Calculated properties

formula  symmetry  case  method  remark  mean density of states in a window of roughly ±0.2 eV centred on EF [states/eV per atom]
Cd₄CuAs₃  No. 187  at 2 GPa  GGA-PBEsol  -  0.333
SnGe₃  No. 186  -  GGA-PBEsol  doubtful  0.069